{"formula": "CaMg4Ga2", "sg": "P42/mnm, No. 136", "xc": "r2SCAN", "absolute value of the nuclear quadrupole coupling constant of magnesium [MHz]": 5.24, "Mg NQR frequency ν_NQR (highest line) [MHz]": 1.57, "Vzz(Ga) [×10²¹ V/m²]": 3.81, "η of the EFG at Ga": 0.70, "absolute value of the nuclear quadrupole coupling constant of gallium [MHz]": 15.7, "Ga NQR frequency ν_NQR (highest line) [MHz]": 8.48}
{"formula": "CsMgAlH6", "sg": "Imma, No. 74", "xc": "r2SCAN", "absolute value of the nuclear quadrupole coupling constant of magnesium [MHz]": 6.32, "Mg NQR frequency ν_NQR (highest line) [MHz]": 1.89, "Vzz(Al) [×10²¹ V/m²]": 1.84, "η of the EFG at Al": 0.01, "absolute value of the nuclear quadrupole coupling constant of aluminum [MHz]": 6.53, "Al NQR frequency ν_NQR (highest line) [MHz]": 1.96}